Computed values

tantalum mononitride (space group P-62m, no. 189), In-for-N substitution (In(N)) / r2SCAN (remark: not checked against measurements; may not be converged with the cell's size) / solution energy (against bulk In and N2) 12.14 eV
niobium subnitride (space group P-31m, no. 162), O at a vacancy trap on the Nb sublattice, O coordinated by 5 Nb and 2 N, vacancy formation energy included, O from H2O releasing H2, removed Nb referenced to elemental Nb / PBEsol on rescaled r2SCAN geometries (remark: not checked against measurements) / solution energy (without zero-point energy) 2.02 eV / solution energy (with zero-point energy from r2SCAN) 1.81 eV
sp²-bonded amorphous BN with a single Sc interstitial, q = +2 e, Fermi level in mid-gap, arithmetic mean over the global-minimum sites of the cells / DD-PBE0 on r2SCAN geometries (remark: not checked against measurements; the glass is a bond-switching model; charge or spin leaves the guest in some cells; the guest binds to a flaw of the glass in some cells; the glass settled further in some cells) / solution energy (against a free Sc atom) -6.05 eV
hafnium diboride (space group P6/mmm, no. 191), Nb at an interstitial site (Nb(i)) / PBEsol on r2SCAN geometries (remark: not checked against measurements; may not be converged with the cell's size; it pushes an atom of B off its site) / solution energy (against bulk Nb) 14.44 eV
NbN (space group P-6m2), Pd on N's site / r2SCAN (remark: not checked against measurements) / solution energy (against bulk Pd and N2) 9.33 eV
zirconium monocarbide (space group Fm-3m, no. 225), Rh-for-C substitution (Rh(C)) / r2SCAN (remark: not checked against measurements) / solution energy (against bulk Rh and diamond) 4.32 eV
NbB2 (space group P6/mmm), Al on Nb's site / optB86b-vdW on r2SCAN geometries (remark: not checked against measurements) / solution energy (against bulk Al and bulk Nb) 2.29 eV
MoC (space group P-6m2), interstitial Fe / optB86b-vdW on r2SCAN geometries (remark: not checked against measurements) / solution energy (against bulk Fe) 5.42 eV
amorphous ZrSiO4, one Kr atom, at one cell's lowest site, centred 2.76 Å from the nearest atom of the undisturbed glass, closest contact Kr to O 3.09 Å / rev-vdW-DF2 on r2SCAN+rVV10 geometries (remark: not checked against measurements; a learned potential made the glass; bonds of the glass change) / solution energy (from the free gas, negative if bound) 0.03 eV
niobium disilicide (space group P6_222, no. 180), Pd-for-Nb substitution (Pd(Nb)) / optB86b-vdW on r2SCAN geometries (remark: not checked against measurements) / solution energy (against bulk Pd and bulk Nb) 1.83 eV
amorphous CaMgSi2O6, one N2 molecule, at one cell's lowest site, centred 2.45 Å from the nearest atom of the undisturbed glass, closest contact N to O 2.63 Å / PBE0-D3(BJ) on r2SCAN+rVV10 geometries (remark: not checked against measurements; a learned potential made the glass) / solution energy (from the free gas, negative if bound) 0.19 eV
ZrSi2 (space group Cmcm), Fe on Zr's site / r2SCAN (remark: not checked against measurements; may not be converged with the cell's size) / solution energy (against bulk Fe and bulk Zr) 3.52 eV